Calculated properties

[vdW-DF3-opt2] MgSrO2 (space group No. 129) (remark: doubtful: the cell is unstable against strain in DFT): elastic constant C11 = -803.0 GPa, elastic constant C12 = 1085 GPa, elastic constant C13 = 36.92 GPa, elastic constant C33 = 196.5 GPa, elastic constant C44 = 46.87 GPa
[PET-OMAD-S (machine-learned potential)] In3Ca (space group No. 225): elastic constant C11 = 30.64 GPa, elastic constant C12 = 40.93 GPa, elastic constant C44 = 7.00 GPa
[SevenNet-0 (machine-learned potential)] NbCo2Cu (space group Fm-3m): elastic constant C11 = 195.9 GPa, elastic constant C12 = 202.7 GPa, elastic constant C44 = 40.01 GPa
[PET-OMat-S+D3(BJ) (machine-learned potential)] IrRbNaKH6 (space group No. 216) (remark: doubtful: the cell is unstable against strain in DFT): elastic constant C11 = 91.51 GPa, elastic constant C12 = 1.61 GPa, elastic constant C44 = -16.14 GPa
[GGA-PBEsol] Co2Ni2GePb (space group P4mm) (remark: doubtful: the cell is unstable against strain in DFT): elastic constant C11 = 170.6 GPa, elastic constant C12 = 152.3 GPa, elastic constant C13 = 137.7 GPa, elastic constant C33 = 174.9 GPa, elastic constant C44 = -26.95 GPa
[PET-MAD-S 1.6 (machine-learned potential)] ZrTiW2Si2 (space group P4mm) (remark: doubtful: the cell is unstable against strain in DFT): elastic constant C11 = 207.3 GPa, elastic constant C12 = 277.2 GPa, elastic constant C13 = 77.74 GPa, elastic constant C33 = 391.5 GPa, elastic constant C44 = 83.96 GPa
[SevenNet-0 (machine-learned potential)] RhPdFeGe (space group No. 216) (remark: doubtful: the cell is unstable against strain in DFT): elastic constant C11 = 151.8 GPa, elastic constant C12 = 170.8 GPa, elastic constant C44 = -37.83 GPa
[GGA-PBEsol] TlNaS (space group P4/nmm) (remark: doubtful: the cell is unstable against strain in DFT): elastic constant C11 = 45.62 GPa, elastic constant C12 = 16.19 GPa, elastic constant C13 = 22.03 GPa, elastic constant C33 = 57.72 GPa, elastic constant C44 = -7.89 GPa
[PET-OMat-S (machine-learned potential)] PbTl2Cl6 (space group No. 164): elastic constant C11 = 16.80 GPa, elastic constant C12 = 7.68 GPa, elastic constant C13 = 0.96 GPa, elastic constant C33 = 6.40 GPa, elastic constant C44 = -0.20 GPa
[SevenNet-0 (machine-learned potential)] YRhAgZn (space group F-43m): elastic constant C11 = 90.40 GPa, elastic constant C12 = 94.71 GPa, elastic constant C44 = 4.41 GPa
[BEEF-vdW] LiGaSe2 (space group P-4m2): elastic constant C11 = 80.33 GPa, elastic constant C12 = 12.27 GPa, elastic constant C13 = 25.75 GPa, elastic constant C33 = 51.48 GPa, elastic constant C44 = -149.1 GPa
[MACE-MPA-0 (machine-learned potential)] AlGa2Cu3 (space group No. 123): elastic constant C11 = 82.47 GPa, elastic constant C12 = 98.87 GPa, elastic constant C13 = 77.50 GPa, elastic constant C33 = 159.2 GPa, elastic constant C44 = 41.52 GPa